Calculated properties

| Formula | Space group | System | Theory | Remark | Result |
|---|---|---|---|---|---|
| monoclinic SrSbS2I | P21/m | (010) facet, film 10.5 angstroms in thickness | HSE06 | doubtful: it includes the strain energy of another functional's geometry | specific surface energy 0.1 J m-2 |
| monoclinic ScBr2I | C2/m | ultrathin sheet, N = 2 layers | HISS | - | ionization potential (IP) 7.9 eV |
| orthorhombic CsYZnTe3 | Cmcm | Ca atom occupying an Y lattice site, site fraction 1/6 | MACE-MPA-0+D3(BJ) (machine-learned potential) | - | ΔE_sub 0.4 eV |
| monoclinic Hg3Zn2Te5 | Cm | Cl atom occupying a Te lattice site (site 4 of 5), site fraction 1/15 | r²SCAN | doubtful | ΔE_sub 0.3 eV |
| triclinic Y4Al3GaO12 | P-1 | - | SCAN0 | doubtful: it includes the strain energy of another functional's geometry | YGaO3–YAlO3 mixing energy (Pnma endmembers as reference) 4.900 meV/atom |
| orthorhombic La3Mn2N5 | Immm | (010) facet, film 3.7 angstroms in thickness | HSE12s | not the ground state | magnetic moment 0.8 μB/atom |
| Hf2FeIn | P4/mmm | Co substituting for Fe, 12.5% Co | PBEsol | - | DOS within ~0.4 eV of EF 0.904 states/eV per atom; spin polarisation near the Fermi level 5.25 %; net spin magnetisation per cell 1.579 μ_B; largest local spin magnetic moment μ_spin 0.756 μ_B |
| orthorhombic Ni2AuZn | Pmmn | (100) facet, film 10.6 angstroms in thickness | PET-OMat-S (machine-learned potential) | - | specific surface energy 1.3 J m-2 |
| cubic VCo3 | Pm-3m | Pb atom occupying a Co lattice site, site fraction 1/24 | rev-vdW-DF2 | - | DOS within ~0.4 eV of EF 0.990 states/eV per atom |
| hexagonal lanthanum yttriate (LaYO3) | P-6m2 | neutral vacant Y site, supercell size: 30 atoms | r²SCAN | - | theoretical widest band gap in the vicinity of the Fermi level 2.837 eV; theoretical gap between the highest occupied and lowest unoccupied levels 0.000 eV |
| beta-indium(II) selenide | P63/mmc | Te atom occupying an In lattice site, site fraction 1/16 | r²SCAN+D3(BJ) | - | lattice parameter a 4.029 Å; lattice parameter c 17.08 Å; mean distance between the dopant and its 4 nearest neighbours 3.007 Å; relative change in volume per atom 0.816 % |
| CaMg2S3 | Immm | (010) surface, 5.4 Å film | HISS | - | theoretical E_gap 4.6 eV |
| Ba2CaTeO6 | - | (110) film, about 12 Å thick | HISS+SOC | - | ionization potential (IP) 7.1 eV |
| Sc2Ag3 | I4/mmm | Cd substituting for Ag (next to 9 Ag and 5 Sc), 1 in 15 | vdW-DF-C09 | - | DOS within ~0.4 eV of EF 0.727 states/eV per atom |
| orthorhombic Hf2N2Se | Immm | Bi atom occupying a Se lattice site, site fraction 1/5 | EV93 | - | net spin magnetisation per cell 0.997 μ_B; largest local spin magnetic moment μ_spin 0.340 μ_B |
| rhombohedral In3AlP3As | R3m | neutral P-on-As antisite (next to 3 Al and 1 In), supercell size: 48 atoms | HSE06 | - | theoretical widest band gap in the vicinity of the Fermi level 1.397 eV; theoretical gap between the highest occupied and lowest unoccupied levels 1.397 eV |
| cubic Ti2Ni | Fd-3m | vanadium atom occupying a Ti lattice site (6-fold site), site fraction 1/16 | r²SCAN | - | DOS within ~0.4 eV of EF 1.316 states/eV per atom |
| orthorhombic Cd2HgTe3 | Pmn21 | - | r²SCAN+D3(BJ)-ATM | - | theoretical lowest direct band-gap energy E_dir 0.525 eV |
| Sr2Ag6Sn | P-3m1 | (11-20) surface, 11.9 Å film | vdW-DF2 | - | theoretical E_gap 0.0 eV |
| cubic MoCo2Al | Fm-3m | (110) facet, film 8.2 angstroms in thickness | HSE06 | doubtful: it includes the strain energy of another functional's geometry | specific surface energy 2.7 J m-2 |
| RbLiGeF6 | P312 | - | PBEsol | - | compression modulus 28 GPa |
| hexagonal Cs2Mo3As3 | P-6m2 | P atom occupying an As lattice site (site 2 of 2), site fraction 1/12 | SevenNet-0 (machine-learned potential) | - | ΔE_sub -0.3 eV |
| dhcp FeH | P63/mmc | (11-20) surface, 3.9 Å film | HISS | - | theoretical E_gap 0.0 eV |
| monoclinic Hf2Ni3Cu4 | C2/m | Sc atom occupying a Hf lattice site, site fraction 1/8 | r²SCAN | - | DOS within ~0.4 eV of EF 0.509 states/eV per atom |
| tetragonal TaMoN | P4/nmm | - | mBEEF | - | DOS within ~0.4 eV of EF 0.268 states/eV per atom |
| trigonal SrAl2H2 | P-3m1 | (11-20) facet, film 6.8 angstroms in thickness | PBEsol | - | DOS within ~0.2 eV of EF 0.516 states/eV per atom |
| monoclinic AgTeO3 | P21/m | Br atom occupying a Te lattice site (6-fold site), site fraction 1/8 | r²SCANh | - | theoretical widest band gap in the vicinity of the Fermi level 1.359 eV; theoretical gap between the highest occupied and lowest unoccupied levels 1.124 eV; net spin magnetisation per cell 1 μ_B; largest local spin magnetic moment μ_spin 0.413 μ_B |
| orthorhombic Pb3S2Se | Immm | (010) facet, film 12.0 angstroms in thickness | HISS | - | ionization potential (IP) 5.0 eV |
| tetragonal Ta2NbSi2 | P4/mbm | - | PBEsol | - | elastic stiffness constant C33 310.7 GPa; elastic stiffness constant C44 147.2 GPa; Poisson's ratio (Voigt–Reuss–Hill average) 0.266; longitudinal sound speed in the polycrystalline material 5.885 km/s; vt (polycrystal) 3.325 km/s; θD^el 441.3 K |
| trigonal Zr3S3Se2Te | P3m1 | Sc atom occupying a Zr lattice site (next to 6 S), site fraction 1/12 | LDA | doubtful: it includes the strain energy of another functional's geometry | ΔE_sub -0.1 eV |
| RbNa2Cu3P2 | R-3m | neutral P interstitial, 32-atom cell, from the pure elements | HSE06 | doubtful: it includes the strain energy of another functional's geometry | E_f 2.3 eV |
| orthorhombic La2Pt3AgGe4 | C222 | Sb atom occupying a Ge lattice site (site 3 of 3), site fraction 1/12 | r²SCAN | - | DOS within ~0.4 eV of EF 0.402 states/eV per atom |